First-principles data

When the reaction SiH3(NH2) + H2O2 → SiH2(OH)(NH2) + H2O in aqueous solution (undissociated molecules at 1 mol/L in pure water, no explicit solvent) is calculated with DLPNO-CCSD(T)/CBS//B3LYP-D4 plus ωB97M-V/SMD solvation (remark: checked against only a few measurements), the change in Gibbs energy on reaction at 25 °C is -450.9 kJ mol⁻¹.
When the aqueous reaction CH3C(O)OOH + SiF(OH)2(GeH3) → CH3COOH + SiF(OH)2(OGeH3) (undissociated molecules at 1 mol/L in pure water, no explicit solvent) is calculated with DLPNO-CCSD(T)/CBS//B3LYP-D4 plus ωB97M-V/SMD solvation (remark: checked against only a few measurements), the change in Gibbs energy on reaction at 25 °C is -480.7 kJ mol⁻¹.
We ran r2SCAN-D4/SMD//B3LYP-D4 on the reaction NH2OH + SiH(SiH3)2(OSiH3) → Si(ONH2)(SiH3)2(OSiH3) + H2 in aqueous solution (undissociated molecules at 1 mol/L in pure water, no explicit solvent) (remark: checked against only a few measurements) and found that its change in Gibbs energy on reaction at 25 °C is -70.3 kJ mol⁻¹.
When the aqueous reaction Si(CH3)3(NHSiF3) + H3PO4 → Si(CH3)3(NH2) + SiF3(OP(O)(OH)2) (undissociated molecules at 1 mol/L in pure water, no explicit solvent) is calculated with LC-ωPBE-D3(BJ)/SMD//B3LYP-D4 (remark: checked against only a few measurements), the change in Gibbs energy on reaction at 25 °C is 9.9 kJ mol⁻¹.